DFT results

formula  symmetry  case  functional  result
Cs3TaO4  I-42m  (100) surface, 6.1 Å film  r2SCAN+D3(BJ)-ATM  surface energy σ 0.24 J m-2
SrCa2Ag9  C2/m  neutral native Ca interstitial (Ca_i), 36-atom cell, from the pure elements  SevenNet-0 (machine-learned potential)  formation enthalpy 1.30 eV